Calculated properties

N at the O position (site 3 of 3) in Ba3Ti2O7 in Fmm2 (1 in 14) was studied in PBE, where its total magnetic moment per cell equals 1 μ_B and its maximum site-projected spin moment equals 0.283 μ_B.

Within PBEsol, As at the Si position in ScVSi2S2 in P4mm (1 in 8) (remark: doubtful) is found to have a total magnetic moment per cell of 0.285 μ_B.

Within r2SCAN, N at the O position (next to 3 Mg and 3 Zn) in Mg2ZnO3 in P-3m1 (1 in 12) is found to have a total magnetic moment per cell of 1 μ_B and a maximum site-projected spin moment of 0.488 μ_B.

Within PBE, As at the C position in BaNCSCl in P21/m (12.5% As) is found to have a total magnetic moment per cell of 1 μ_B and a maximum site-projected spin moment of 0.201 μ_B.

Within PBEsol+D3(BJ), a neutral Mg monovacancy in orthorhombic LiMgN (24-atom cell) is found to have a total magnetic moment per cell of 1.972 μ_B and a maximum site-projected spin moment of 0.376 μ_B.

Zn at the Li position in LiBiCl6 in R-3 (1 in 4) was studied in WC (remark: doubtful: the moment doesn't fit the electron count, so bands are partly filled on this k-mesh), where its total magnetic moment per cell equals 0.892 μ_B and its maximum site-projected spin moment equals 0.040 μ_B.

Within PBE, Ga at the Si position in sinoite (Si2N2O) (1 in 12) is found to have a total magnetic moment per cell of 0.907 μ_B and a maximum site-projected spin moment of 0.112 μ_B.

Cl at the O position (site 3 of 6) in Pb3ZrTi2O9 in Cm (1 in 18) was studied in r2SCAN (remark: doubtful: the moment doesn't fit the electron count, so bands are partly filled on this k-mesh), where its total magnetic moment per cell equals 0.500 μ_B and its maximum site-projected spin moment equals 0.234 μ_B.

Within PBE, Sb at the Ge position (site 1 of 2) in SnGe2Si3N8 in Pm (1 in 4) (remark: doubtful) is found to have a total magnetic moment per cell of 0.333 μ_B and a maximum site-projected spin moment of 0.124 μ_B.

Within PBE+D3(BJ), Bi at the S position (site 3 of 3) in Hf2TiS3Se3 in P3m1 (1 in 12) (remark: doubtful: the moment doesn't fit the electron count, so bands are partly filled on this k-mesh) is found to have a total magnetic moment per cell of 0.534 μ_B and a maximum site-projected spin moment of 0.061 μ_B.

A neutral native As interstitial in Ga2PAs in P3m1 (36-atom cell) was studied in PBE+D3(BJ) (remark: doubtful), where its total magnetic moment per cell equals 0.487 μ_B and its maximum site-projected spin moment equals 0.073 μ_B.

Within revTPSS, a neutral Si vacancy (site 5 of 9) in SnSi9 in Cm (30-atom cell) (remark: doubtful: the moment doesn't fit the electron count, so bands are partly filled on this k-mesh) is found to have a total magnetic moment per cell of 0.667 μ_B and a maximum site-projected spin moment of 0.079 μ_B.

Within LDA, Br at the Se position (site 1 of 2) in KNaLi2Se2 in P4mm (1 in 8) (remark: doubtful) is found to have a total magnetic moment per cell of 0.000 μ_B and a maximum site-projected spin moment of 0.000 μ_B.

Within LAK, Cd substituting for Bi (site 2 of 2) in MgBi2TiS6 in R3 (1 in 6) (remark: doubtful) is found to have a total magnetic moment per cell of 0.333 μ_B and a maximum site-projected spin moment of 0.030 μ_B.

Within mBJ, Zn at the B position (site 3 of 3) in AlBN2 in Cm (16.7% Zn) (remark: doubtful) is found to have a total magnetic moment per cell of 1 μ_B.

In at the Mo position (next to 4 S and 2 Se) in Mo2S3Se in P-1 (1 in 8) was studied in MS2 (remark: doubtful), where its total magnetic moment per cell equals 0.498 μ_B and its maximum site-projected spin moment equals 0.344 μ_B.